DFT results

We ran HSE06 on MnO [I-4m2] and found that its computed direct gap E_g^dir is 2.00 eV.